First-principles data

Within r2SCAN, BaI2F8 (I-4) is found to have a Ba 5p orbital occupancy per atom of 6.0, a centroid of the occupied Ba 5p PDOS (E_VBM = 0) of -10.59 eV, an I 5p orbital occupancy per atom of 3.0, a centroid of the occupied I 5p PDOS (E_VBM = 0) of -3.08 eV, a F 2p orbital occupancy per atom of 5.5 and a centroid of the occupied F 2p PDOS (E_VBM = 0) of -3.72 eV.
Within r2SCAN, Ti5Rh4Ir (No. 123) (remark: metallic, and in good metals electrons carry most of the heat) is found to have a K/μ of 3.04, a speed of longitudinal sound waves of 5.55 km s⁻¹, a transverse sound velocity of 2.66 km s⁻¹, an average speed of sound of 2.99 km s⁻¹, a characteristic Debye temperature Θ of 362 K and a κ_L,min of 1.0 W m-1 K-1.
CrRuRh2 (No. 139) was studied in r2SCAN, where its magnitude of the Ru quadrupole coupling constant equals 4.92 MHz, its maximum ruthenium nuclear quadrupole resonance (NQR) frequency equals 1.48 MHz, its EFG V_zz (Rh) equals 1.51 ×10²¹ V/m² and its η_Q(Rh) equals 0.00.
Ti6PdSe2 (No. 189) was studied in r2SCAN, where its Ti 3d orbital occupancy per atom equals 3.0, its Ti 3d-band center vs. E_F (occupied states) equals -1.64 eV, its Pd 4d orbital occupancy per atom equals 9.0, its Pd 4d-band center vs. E_F (occupied states) equals -4.61 eV, its Se 4p orbital occupancy per atom equals 4.5 and its Se 4p-band center vs. E_F (occupied states) equals -5.88 eV.
InI (Cmcm) was studied in r2SCAN+rVV10, where its K/μ equals 1.74, its speed of longitudinal sound waves equals 2.45 km s⁻¹, its transverse sound velocity equals 1.40 km s⁻¹, its average speed of sound equals 1.55 km s⁻¹, its characteristic Debye temperature Θ equals 140 K and its κ_L,min equals 0.27 W m-1 K-1.
Y3ScAg4 (P4/mmm) was studied in r2SCAN, where its Fermi-level DOS projected onto Y 4d orbitals (per eV per Y atom) equals 0.77, its Fermi-level DOS projected onto Sc 3d orbitals (per eV per Sc atom) equals 0.97 and its Fermi-level DOS projected onto Ag 4d orbitals (per eV per Ag atom) equals 0.056.
Within r2SCAN, Ni3Sn4 (No. 12) is found to have an unscreened intraband plasma energy of 4.89 eV, a lowest bare plasma energy over all polarisations of 3.54 eV, a lowest plasmon energy of 15.33 eV, a −ε′/ε″ (633 nm) of 0.06, a solar absorptance α_s (opaque) of 40 % and a light transmittance τ_v of a 10 nm layer of 22 %.
Within r2SCAN, NaAcCr2O8 (No. 119) is found to have a Cr–O nearest-neighbor distance of 1.64 Å, an Ac–O nearest-neighbor distance of 2.52 Å and a Na–O nearest-neighbor distance of 2.53 Å.
Within r2SCAN, Bi(SeO3)Cl (No. 62) is found to have a mean Bader basin volume V_Bader of Bi of 18.6 Å^3, a mean Bader basin volume V_Bader of Se of 17.1 Å^3, a mean Bader basin volume V_Bader of Cl of 30.4 Å^3 and a mean Bader basin volume V_Bader of O of 15.1 Å^3.
Zn7Mo6O24 (No. 2) was studied in r2SCAN+U, where its maximum sphere-projected spin moment equals 0.43 μB.
Ta4AuZnC2 (No. 187) was studied in r2SCAN, where its mean Bader basin volume V_Bader of Ta equals 13.5 Å^3, its mean Bader basin volume V_Bader of Au equals 21.9 Å^3, its mean Bader basin volume V_Bader of Zn equals 17.8 Å^3 and its mean Bader basin volume V_Bader of C equals 11.1 Å^3.
C6H16Cl2CuN8O2S2 (No. 14) was studied in r2SCAN+rVV10, where its Bader partial charge averaged over Cl sites equals -0.76 e.
Zr8Pt3Ag (No. 123) was studied in r2SCAN, where its L* value equals 82, its color coordinate a* equals 2, its b* value equals 1 and its CIE 1976 a,b chroma equals 2.
InGaTeO6 (P-31c) was studied in r2SCAN, where its mean Bader basin volume V_Bader of In equals 11.8 Å^3, its mean Bader basin volume V_Bader of Ga equals 6.8 Å^3, its mean Bader basin volume V_Bader of Te equals 8.3 Å^3 and its mean Bader basin volume V_Bader of O equals 12.6 Å^3.
Li2Pb3US6 (No. 12) was studied in r2SCAN, where its m*_h,a equals 5.3 m_e, its out-of-plane hole effective mass (⊥ ab) equals 6.9 m_e and its m_h* along b equals 11 m_e.
Y2ScCrS6 (No. 14) was studied in r2SCAN, where its EFG V_zz (Cr) equals 1.91 ×10²¹ V/m², its η_Q(Cr) equals 0.54, its magnitude of the Cr quadrupole coupling constant equals 6.91 MHz and its maximum chromium nuclear quadrupole resonance (NQR) frequency equals 3.62 MHz.